[r2SCAN+rVV10] RbCaIBr2 (space group P4mm, tetragonal): quadrupole coupling size (Ca) = 1.54 MHz, highest NQR line (Ca) = 0.329 MHz, field gradient Vzz (I) = 11.1 ×10²¹ V/m², field gradient's asymmetry (I) = 0.00, quadrupole coupling size (I) = 185 MHz, highest NQR line (I) = 55.6 MHz
[DFT-r2SCAN] Mg2Pd2In (space group P4/mbm, tetragonal): quadrupole coupling size (Pd) = 19.7 MHz, highest NQR line (Pd) = 5.69 MHz, field gradient Vzz (In) = 17.9 ×10²¹ V/m², field gradient's asymmetry (In) = 0.00, quadrupole coupling size (In) = 333 MHz, highest NQR line (In) = 55.5 MHz
[DFT-r2SCAN] LaNi2SbAs (space group P4/nmm): quadrupole coupling size (Sb) = 48.8 MHz, highest NQR line (Sb) = 14.6 MHz, field gradient Vzz (As) = -9.76 ×10²¹ V/m², field gradient's asymmetry (As) = 0.00, quadrupole coupling size (As) = 73.4 MHz, highest NQR line (As) = 36.7 MHz
[DFT-r2SCAN] ZrCo4Si2 (space group P42/mnm, tetragonal): quadrupole coupling size (Co) = 14.6 MHz, highest NQR line (Co) = 2.81 MHz, field gradient Vzz (Si) = -1.08 ×10²¹ V/m², field gradient's asymmetry (Si) = 0.08
[DFT-r2SCAN] CaMgPt2Al2 (space group P-3m1, trigonal): quadrupole coupling size (Mg) = 3.23 MHz, highest NQR line (Mg) = 0.970 MHz, field gradient Vzz (Al) = 2.85 ×10²¹ V/m², field gradient's asymmetry (Al) = 0.00, quadrupole coupling size (Al) = 10.1 MHz, highest NQR line (Al) = 3.03 MHz
[DFT-r2SCAN] MgRuPtGa (space group Pmmm, orthorhombic): quadrupole coupling size (Ru) = 29.5 MHz, highest NQR line (Ru) = 8.57 MHz, field gradient Vzz (Ga) = -5.74 ×10²¹ V/m², field gradient's asymmetry (Ga) = 0.44, quadrupole coupling size (Ga) = 23.7 MHz, highest NQR line (Ga) = 12.2 MHz
[DFT-r2SCAN] Na2CdSiO4 (space group I-4, tetragonal): quadrupole coupling size (O) = 3.36 MHz, highest NQR line (O) = 0.941 MHz
[DFT-r2SCAN] CaMg14Ti (space group Pm, monoclinic): quadrupole coupling size (Ti) = 8.14 MHz, highest NQR line (Ti) = 1.74 MHz